Calculated properties

r2SCAN gives Y2O2Se (space group P6_3/mmc) a rate of change of the band gap with pressure of 12.1 meV/GPa, a theoretical bandgap volume deformation potential αV of -1.44 eV, a theoretical volume deformation potential of the minimum direct band gap of -2.29 eV and a bulk modulus of elasticity of 119 GPa.
r²SCAN+rVV10 predicts that AgPbOBr (space group P4/nmm) has a rate of change of the band gap with pressure of -1.8 meV/GPa, a theoretical bandgap volume deformation potential αV of 0.03 eV, a theoretical volume deformation potential of the minimum direct band gap of 0.03 eV and a bulk modulus of elasticity of 16.3 GPa.